reactant complex (RC) of the gas-phase OAT reaction MoBr4 + N2O → MoOBr4 + N2, in the S = 1 spin state | PW6B95-D3(BJ)//ωB97X-D3(BJ) (remark: not checked against measurements) | enthalpy at 298 K relative to the separated reactants: -9.5 kJ/mol
reactant complex of the gas-phase oxidative addition Ir(Me-amd)(CO)2 + N2H4 → Ir(Me-amd)(NH2)2(CO)2, singlet; Me-amd: N,N'-dimethylacetamidinate | ωB97M-V//ωB97X-D3(BJ) (remark: not checked against measurements) | enthalpy at 298 K relative to the separated reactants: -25.1 kJ/mol
the reactant complex of the gas-phase abstraction Ir(EtCp)(CO)2 + Cl → Ir(cyclo[C(CH2CH2)CHCHCHCH])(CO)2 + HCl, doublet | ωB97M-V//ωB97X-D3(BJ) (remark: not checked against measurements) | enthalpy at 298 K relative to the separated reactants: -138.5 kJ/mol
intermediate of the proton-transfer (protolysis) reaction SiCl(CH3)3 + PH3 → CH3Si(CH3)2PH2 + HCl in the gas phase, on the singlet surface, old H-P bond retained and new Si-P bond formed, other reacting bonds absent | PBE0-D3(BJ)//ωB97X-D3(BJ) (remark: not checked against measurements) | enthalpy at 298 K relative to the separated reactants: 106.0 kJ/mol
product complex of the gas-phase reaction Hf(CH3O)(MeCp)2(CH3) + Si(NH2)4 → Hf(CH3O)(MeCp)(CH3)(NH2) + Si(NH2)3(cyclo[C(CH3)CHCHCHCH]), singlet; second reactant: a molecular model of an amino group; surface modeled: silicon nitride | ωB97M-V//ωB97X-D3(BJ) (remark: not checked against measurements) | enthalpy at 298 K relative to the separated reactants: 55.1 kJ/mol
reactant complex of the gas-phase reaction RuCp2 + Si(NH2)(OSiH3)3 → Ru(NH2)Cp + Si(OSiH3)3(cyclo[CHCHCHCHCH]), singlet; second reactant: a molecular model of an amino group on oxide; surface modeled: silicon oxynitride | PW6B95-D3(BJ)//ωB97X-D3(BJ) (remark: not checked against measurements) | enthalpy at 298 K relative to the separated reactants: -35.0 kJ/mol
product complex of the gas-phase protolysis Ru(Me-amd)2(CO)2 + CH3CH(CH3)OH → Ru(CH3CH(CH3)O)(Me-amd)(CO)2 + HMe-amd, singlet; HMe-amd: N,N'-dimethylacetamidine, Me-amd: N,N'-dimethylacetamidinate | r²SCAN-D4//ωB97X-D3(BJ) (remark: not checked against measurements) | enthalpy at 298 K relative to the separated reactants: -62.2 kJ/mol
pre-reaction complex of the gas-phase ligand exchange RhF6 + In(CH3)3 → Rh(CH3)F5 + In(CH3)2F, quartet electronic state | r²SCAN-D4//ωB97X-D3(BJ) (remark: not checked against measurements) | enthalpy at 298 K relative to the separated reactants: -275.1 kJ/mol
product-complex minimum on the gas-phase potential energy surface for the protolysis InFI2 + HI → InI3 + HF, singlet state | r²SCAN-D4//ωB97X-D3(BJ) (remark: not checked against measurements) | enthalpy at 298 K relative to the separated reactants: -106.9 kJ/mol
reactant complex of the gas-phase reaction Mo(MeCp)(CO)2(NO) + Si(NH2)4 → Mo(NHSi(NH2)3)(CO)2(NO) + MeCpH, singlet; second reactant: a molecular model of an amino group; surface modeled: silicon nitride; MeCpH: 1-methylcyclopentadiene | ωB97M-V//ωB97X-D3(BJ) (remark: not checked against measurements) | enthalpy at 298 K relative to the separated reactants: -21.2 kJ/mol
reactant complex of the gas-phase ligand exchange Ta((CH3)3CN)(N(CH3)2)3 + SiH2Cl2 → TaH((CH3)3CN)(N(CH3)2)2 + SiHCl2N(CH3)2, singlet state | PBE0-D3(BJ)//ωB97X-D3(BJ) (remark: not checked against measurements) | enthalpy at 298 K relative to the separated reactants: -38.7 kJ/mol
post-reaction adduct of the vapor-phase protonolysis Co(CH2CHCH2)(CO)3 + (CH3)3CNH2 → Co((CH3)3CNH)(CO)3 + CH3CHCH2, singlet state | ωB97M-V//ωB97X-D3(BJ) (ωB97X-V for some structures) (remark: not checked against measurements) | enthalpy at 298 K relative to the separated reactants: 58.0 kJ/mol
product complex of the gas-phase silylation Co(EtCp)2 + SiH4 → Co(EtCp)(SiH3) + EtCpH, doublet; EtCpH: 1-ethylcyclopentadiene | r²SCAN-D4//ωB97X-D3(BJ) (remark: not checked against measurements) | enthalpy at 298 K relative to the separated reactants: 28.6 kJ/mol
pre-reaction complex of the gas-phase protolysis AlCl3 + PH3 → Al(PH2)Cl2 + HCl, singlet state | r²SCAN-D4//ωB97X-D3(BJ) (remark: not checked against measurements) | enthalpy at 298 K relative to the separated reactants: -80.6 kJ/mol
reactant complex of the gas-phase ligand exchange Ni(CH2CHCH2)Cp + Al(N(CH3)2)3 → Ni(N(CH3)2)Cp + Al(CH2CHCH2)(N(CH3)2)2, singlet state | r²SCAN-D4//ωB97X-D3(BJ) (remark: not checked against measurements) | enthalpy at 298 K relative to the separated reactants: -29.4 kJ/mol
pre-reaction complex of the gas-phase ligand exchange NbI5 + SiH(CH3)3 → NbHI4 + SiI(CH3)3, singlet state | PW6B95-D3(BJ)//ωB97X-D3(BJ) (remark: not checked against measurements) | enthalpy at 298 K relative to the separated reactants: -56.2 kJ/mol
pre-reaction complex of the gas-phase protolysis Ta(NH2)3F2 + NH3 → Ta(NH2)4F + HF, singlet state | PW6B95-D3(BJ)//ωB97X-D3(BJ) (remark: not checked against measurements) | enthalpy at 298 K relative to the separated reactants: -59.9 kJ/mol
pre-reaction complex of the gas-phase protolysis VCl4 + (CH3)2NNH2 → V(CH3N(CH3)NH)Cl3 + HCl, spin doublet | ωB97M-V//ωB97X-D3(BJ) (remark: not checked against measurements) | enthalpy at 298 K relative to the separated reactants: -76.9 kJ/mol
product adduct Ir(N(CH3)2)F5···Al(N(CH3)2)2F of the gas-phase ligand exchange between IrF6 and Al(N(CH3)2)3, quartet electronic state | r²SCAN-D4//ωB97X-D3(BJ) (remark: not checked against measurements; spin-contaminated; strong spin-orbit coupling is left out) | enthalpy at 298 K relative to the separated reactants: -544.2 kJ/mol
an intermediate of the gas-phase ligand exchange Sc(Me-amd)3 + AlH3 → ScH(Me-amd)2 + AlH2(Me-amd), singlet, with both the old and the new bonds; Me-amd: N,N'-dimethylacetamidinate | r²SCAN-D4//ωB97X-D3(BJ) (remark: not checked against measurements) | enthalpy at 298 K relative to the separated reactants: -168.4 kJ/mol
the reactant complex of the gas-phase abstraction Ta(N(CH3)2)5 + OH → Ta(CH3NCH2)(N(CH3)2)4 + H2O, doublet | PW6B95-D3(BJ)//ωB97X-D3(BJ) (remark: not checked against measurements) | enthalpy at 298 K relative to the separated reactants: -223.5 kJ/mol
intermediate minimum on the potential energy surface for the gas-phase ligand exchange NiCl2 + AlH(CH3)2 → NiHCl + Al(CH3)2Cl, total spin 1, having the pre-existing bonds as well as the new ones | r²SCAN-D4//ωB97X-D3(BJ) (remark: not checked against measurements) | enthalpy at 298 K relative to the separated reactants: -170.7 kJ/mol
an intermediate of the gas-phase ligand exchange Sc(N(CH3)2)3 + Al(CH3)3 → Sc(N(CH3)2)2(CH3) + Al(N(CH3)2)(CH3)2, singlet, with both the old and the new bonds | ωB97M-V//ωB97X-D3(BJ) (remark: not checked against measurements) | enthalpy at 298 K relative to the separated reactants: -194.6 kJ/mol
reactant complex of the gas-phase abstraction CuCl + GeH3 → Cu + GeH3Cl, spin doublet | ωB97M-V//ωB97X-D3(BJ) (remark: not checked against measurements) | enthalpy at 298 K relative to the separated reactants: -116.3 kJ/mol
product complex of the gas-phase ligand exchange MoH2Cp2 + SiCl4 → MoHCp2Cl + SiHCl3, singlet state | PW6B95-D3(BJ)//ωB97X-D3(BJ) (remark: not checked against measurements) | enthalpy at 298 K relative to the separated reactants: -4.0 kJ/mol
the reactant complex of the gas-phase addition MoOCl3 + N2H4 → Mo(NH2NH)(OH)Cl3, doublet | PW6B95-D3(BJ)//ωB97X-D3(BJ) (remark: not checked against measurements) | enthalpy at 298 K relative to the separated reactants: -131.1 kJ/mol
reactant complex for gas-phase abstraction from Zn(C2H5)2 by CH3 to give Zn(C2H4)(C2H5) and CH4, spin doublet | PW6B95-D3(BJ)//ωB97X-D3(BJ) (remark: not checked against measurements) | enthalpy at 298 K relative to the separated reactants: -14.7 kJ/mol
the product complex of the gas-phase protolysis RhClI2 + HI → RhI3 + HCl, singlet | PBE0-D3(BJ)//ωB97X-D3(BJ) (remark: not checked against measurements; a ground state's spin is unsure) | enthalpy at 298 K relative to the separated reactants: -96.2 kJ/mol
gas-phase TaHF4 + AlH3 ligand-exchange product complex before dissociation into TaH2F3 and AlH2F, singlet state | PBE0-D3(BJ)//ωB97X-D3(BJ) (remark: not checked against measurements) | enthalpy at 298 K relative to the separated reactants: -140.2 kJ/mol
the product complex of the gas-phase ligand exchange W(CH3)6 + BH3 → WH(CH3)5 + BH2CH3, singlet | PW6B95-D3(BJ)//ωB97X-D3(BJ) (remark: not checked against measurements) | enthalpy at 298 K relative to the separated reactants: -156.2 kJ/mol
pre-reaction complex of the gas-phase protolysis SiF2(OH)2 + H2O → SiF(OH)3 + HF, singlet state | r²SCAN-D4//ωB97X-D3(BJ) (remark: not checked against measurements) | enthalpy at 298 K relative to the separated reactants: -32.5 kJ/mol
the product complex of the gas-phase ligand exchange Ru(acac)2(CO)2 + SiH2I2 → Ru(acac)I(CO)2 + SiH2IOC(CH3)(CHC(CH3)(O)), singlet; acac: acetylacetonate | r²SCAN-D4//ωB97X-D3(BJ) (remark: not checked against measurements) | enthalpy at 298 K relative to the separated reactants: -72.9 kJ/mol